Calculated properties

When the gas-phase reaction Mo(MeCp)(CO)2(NO) + SiH(NH2)3 → MoH(CO)2(NO) + Si(NH2)3(cyclo[C(CH3)CHCHCHCH]) (second reactant: a molecular model of a hydride on nitride; surface modeled: silicon nitride) is calculated with PW6B95-D3(BJ)//ωB97X-D3(BJ) (remark: not checked against measurements; the saddle lies below the separated products; another of the model's groups binds in the highest saddle, which may lie too low), the activation enthalpy at 298 K relative to the separated reactants on the singlet surface is 142.8 kJ mol⁻¹.
We ran r2SCAN meta-GGA on an O atom (bonded to 1 In, 1 Ga and 1 Zn; 3.31 Å from the defect) at an O vacancy holding one H (charge +1; as H on metal; the missing O was bonded to 1 In, 1 Ga and 2 Zn; nearest metals Zn at 2.0 Å, Zn at 2.0 Å, Ga at 2.2 Å, In at 2.9 Å and Zn at 3.1 Å) in amorphous In-Ga-Zn oxide (In:Ga:Zn = 2:1:2) (remark: such values missed their lab check; a learned potential made the glass; includes a lasting rearrangement of the glass; the sign means little, as η is near 1) and found that its C_Q (e²qQ/h) of ¹⁷O is 4.21 MHz and its EFG asymmetry parameter η is 0.92.
We ran ωB97M-V//r²SCAN+rVV10 on InCp adsorbed on hydroxylated β-Ga2O3(010), with 5.8 terminal OH and 5.8 bridging OH per nm² (coverage 0.73 per nm², intact) (remark: not checked against measurements) and found that its adsorption energy, defined as E(adsorbate/surface) − E(surface) − E(free adsorbate) is -0.83 eV.
We ran rev-vdW-DF2 on the reaction SiH2N(CH3)2* → N(CH3)2* + SiH2* on Ru/Si-terminated CsCl-type RuSi(110) (remark: the saddle has no imaginary mode on a rigid slab) and found that its dTS(N-Si), breaking bond is 3.37 angstrom, its total net Bader charge of the adsorbed species in the TS geometry is -0.46 e and its ZPE correction to Ea,fwd is -0.08 eV.
When Hf0.5Zr0.5O2 in the tetragonal P42/nmc phase with 6.25% silicon substitution on the cation sublattice (clamped to the polar phase's (111) plane at +1% biaxial strain, in its own lowest orientation, one quasi-random Hf15Zr15Si2O64 cell) is calculated with r²SCAN+rVV10 (remark: the tetragonal cell is distorted, and is tetragonal only on average), the mass density is 7.956 g cm⁻³ and the effective polar phonon frequency is 253 cm^-1.
When a free-standing (111) slab of monoclinic (P21/c) ZrO2 with 5 cation layers (with 4 × (O replaced by 2 F) on each face per 49 Å² cell) is calculated with r²SCAN+rVV10 (remark: not checked against measurements), the average cation Bader charge in cation layer 1 from the surface (averaged over both surfaces) is 2.76 e, the average cation Bader charge in cation layer 2 from the surface (averaged over both surfaces) is 2.67 e and the average cation Bader charge in cation layer 3 from the surface (averaged over both surfaces) is 2.67 e.
We ran PBE0-D3(BJ)//ωB97X-D3(BJ) on gaseous WCl2(NH2) (name: amidodichlorotungsten) (remark: not checked against measurements) and found that its ionisation energy (vertical) is 7.98 eV and its EA (vertical) is 0.84 eV.
We ran r2SCAN meta-GGA on Ru interstitial in a-SiOCN with 11% H (charge 0, mean over cells' lowest sites) (remark: not checked against measurements; the glass is a bond-switching model) and found that its formation energy with μ_Ru = E(bulk Ru) is 2.95 eV and its solution energy with a gas-phase Ru atom as reference is -3.32 eV.
We ran HSE06 hybrid DFT on La on Hf's site in 1T-HfS2 (space group P-3m1) (remark: this charge state isn't settled) and found that its distance between La and its nearest neighbor S in the +3 charge state is 2.67 angstrom, its La off-site displacement, q = +3 is 2.42 angstrom, its distance between La and its nearest neighbor S in the -1 charge state is 2.70 angstrom and its La off-site displacement, q = -1 is 0.61 angstrom.
When gaseous GeHMe2Cl (name: chlorodimethylgermane) is calculated with ωB97X-D3(BJ), the Ge Hirshfeld charge is 0.39 e, the net Hirshfeld charge on the single-atom hydrogen ligand of the central germanium is -0.06 e, the Hirshfeld group charge of each methyl ligand is -0.06 e and the Cl Hirshfeld charge is -0.20 e.
When the gas-phase dissociative ionization e⁻ + C2HF → C2H⁺ + F + 2 e⁻ (parent molecule: fluoroacetylene) is calculated with ωB97M-V//ωB97X-D3(BJ), the thermodynamic energy threshold E_thr at 0 K is 17.18 eV.
When the splitting of adsorbed CH3C(CH3)N into adsorbed CH3C(CH2)N and one hydrogen adatom on the nitrogen-terminated (10-11) plane of epsilon-phase TaN is calculated with rev-vdW-DF2, the dTS(C-H), breaking bond is 1.54 angstrom, the ν_imag of the transition state (magnitude, slab frozen) is 995 cm^-1, the total net Bader charge of the adsorbed species in the TS geometry is -1.06 e and the ZPE correction to Ea,fwd is -0.12 eV.
When HfO2 in the polar orthorhombic phase (space group Pca2_1, No. 29) with uncompensated V_O on 1.56% of O sites (stress-free, Hf32O63 cell, uniform polarization reversal through the tetragonal structure) is calculated with r2SCAN meta-GGA (remark: not checked against measurements), the ferroelectric switching energy barrier is 81.9 meV per formula unit, the reaction energy of polarization switching, E_final − E_initial, without dopant rearrangement is 0.0 meV per formula unit and the Ps along c (ΔP/2) is 52.7 μC/cm2.
We ran DFT-LDA on Pca2₁ HfO2 with 3.12% Nb on cation sites and 1.56% N on anion sites (stress-free, one quasi-random Hf31NbO63N cell) (remark: not checked against measurements) and found that its lattice parameter a is 5.181 angstrom, its b-axis lattice constant is 4.973 angstrom and its cell length c is 4.997 angstrom.
We ran HSE06 + Boltzmann transport with a constant relaxation time on BaMg2Pb2 (space group P4/nmm) (r2SCAN structure) (remark: the same calculation in r2SCAN missed its lab check on Hall coefficients for a constant mean free path; the mean Hall coefficient's sign depends on the scattering that is assumed; so anisotropic that a polycrystal's value can lie far from the mean; numerically unsure, as it hardly conducts in one direction) and found that its ordinary RH (B ∥ a, B → 0, 295 K) is -6.19 ×10⁻¹⁰ m³/C, its ordinary Hall coefficient R0 in the low-field limit (T = 295 K, H ∥ c, negative for electrons) is 0.633 ×10⁻¹⁰ m³/C and its orientationally averaged weak-field ordinary Hall coefficient at 295 K is -3.92 ×10⁻¹⁰ m³/C.
We ran transition-state theory on rev-vdW-DF2//r²SCAN+rVV10 on bis(cyclopentadienyl)dihydridomolybdenum adsorbed on a full inhibitor layer of acetylacetone (enol) (bound by Hacac → C5H7O2* + ½ H2; 3.4 per nm²), less one molecule per cell, on clean TiN(100) surface (1.78 nm² cell, gas at 10 Pa) (remark: not checked against measurements; with estimated vibrations) and found that its log₁₀ of the equilibrium fractional surface coverage of the undissociated molecule at 250 °C, reactions excluded is -9.7.
When MoO2Cl2(ads) → MoOCl2(ads) + O(ads) on the Mo(110) surface is calculated with harmonic transition-state theory on optB88-vdW//rev-vdW-DF2 (remark: the same calculation in rev-vdW-DF2 missed its lab check on barriers; the saddle has no imaginary mode on a rigid slab; it probably has a faster way to split; further bonds break past the saddle), the log₁₀ of the forward rate constant kf (s⁻¹) at 200 °C is 10.3, the log₁₀ of the forward rate constant kf (s⁻¹) at 300 °C is 10.8, the log₁₀ of the forward rate constant kf (s⁻¹) at 400 °C is 11.1, the base-10 logarithm of the per-site reverse rate constant in s⁻¹ at 300 °C and unit coverages is 7.1 and the log10 of the reaction probability per gas-surface collision at 300 °C is 0.0.
We ran LAK with a full core hole on r²SCAN geometries on an O atom (of a hydroxyl; neighbours In at 2.18 Å (which has 5 O), In at 2.23 Å (6 O), In at 2.52 Å (6 O); H at 0.970 Å; 0.97 Å from the defect) at interstitial H (charge +1; as a hydroxyl; nearest metals In at 2.6 Å, In at 2.6 Å, In at 2.8 Å, Ga at 3.3 Å and In at 3.3 Å) in InGaZnO4 (amorphous) (remark: such values missed their lab check; a learned potential made the glass) and found that its E_onset(with defect) − E_onset(without defect) for the same atom's O K-edge absorption is 2.18 eV and its O K-edge XAS spectral centroid relative to that of the same atom in the absence of the defect is 0.84 eV.
We ran DFT (PBEsol) on a perovskite SrTiO3/BaTiO3 (001) superlattice (1 and 1 cation planes in turn, stress-free, space group Cm, pseudocubic axes a ≤ b) (remark: the same calculation in PBEsol on the r2SCAN+rVV10 structure missed its lab check) and found that its optical relative permittivity parallel to a is 6.09, its b-axis optical permittivity is 6.09 and its high-frequency dielectric constant along c is 6.18.
We ran r²SCAN+rVV10 on Zn-Hf co-doped wurtzite AlN with 16.7% Zn and 16.7% Hf on the cation sites ((0001) film at 0% biaxial strain, one quasi-random Al32Zn8Hf8N48 cell) and found that its mass density is 5.337 g cm⁻³, its effective polar phonon frequency (⊥ c) is 592 cm^-1 and its effective polar phonon frequency along c is 480 cm^-1.
We ran binary-encounter-Bethe (BEB) theory on Hartree-Fock orbitals with an ωB97M-V threshold on gaseous Si(CF3)Cl (name: chloro(trifluoromethyl)silicon) (remark: not checked against measurements) and found that its maximum of the total ionization cross section σ_ion(E) for electron collisions is 9.81 Å² and its position of the maximum in the electron ionisation cross-section is 90 eV.
When Ca at an interstitial site in ferroelectric orthorhombic hafnium dioxide (in the lowest form on its migration path) is calculated with r2SCAN meta-GGA (remark: depends on the cell's size; a rival form or path lies close; not checked against measurements), the relaxation volume at charge +2, Fermi level at the top of the valence band is 20.1 Å3 and the V_rel (q = +2, EF = CBM) is 23.7 Å3.
We ran transition-state theory on HSE06-D3(BJ)//r²SCAN+rVV10 on the reaction SiHCl3(g) → SiHCl2* + Cl* (dissociative adsorption; the two halves go to the two atoms of one dimer) at whichever two nearby dimer atoms give the lowest path (bare Ge and bare Ge) on clean Ge(001)-2×1 with −1.5% in-plane biaxial strain (2.48 nm² cell) (remark: r2SCAN+rVV10 missed its lab check on barriers) and found that its log10(rate/s⁻¹) per free site from the gas at 1 Torr, 300 °C is 1.6, its log10(rate/s⁻¹) per free site from the gas at 1 Torr, 400 °C is 1.5, its log10(rate/s⁻¹) per free site from the gas at 1 Torr, 500 °C is 1.5, its log10(k/s⁻¹) from the adsorbed state at 300 °C is 8.5, its log10(k/s⁻¹) from the adsorbed state at 400 °C is 8.9 and its log10(k/s⁻¹) from the adsorbed state at 500 °C is 9.3.
We ran CCSD(T)//ωB97X-D3(BJ) on the dissociative attachment process e + SiHI → I + SiH⁻ in the gas phase (remark: not checked against measurements) and found that its thermodynamic energy threshold E_thr at 0 K is 1.69 eV.